Computed values

Ta₂NbN₃ [Cm], carbon-on-nitrogen substitution (C_N) (next to 1 Nb and 5 Ta), C doping level: 16.7% | DFT (PBE) (remark: doubtful) | electronic density of states near the Fermi level (within about 0.4 eV): 0.280 states/eV per atom
TiNbO4 [I-4m2] | revPBE | electronic density of states near the Fermi level (within about 0.2 eV): 0.544 states/eV per atom | spin polarization near E_F: 68.21 % | maximum site-projected spin moment: 0.439 μB